| crystal | system | functional | remark | d_Ge-O (new bond, product state) [Å] |
|---|---|---|---|---|
| amorphous SiO2 with 4.1×10¹⁴ OH/cm² | reaction O-H* + Ge2H6 → O-GeH2(GeH3)* + H2, A = 1.45 nm² per cell | r2SCAN+rVV10 | one patch of a glass that a learned potential made; the slab has a lower form | 1.82 |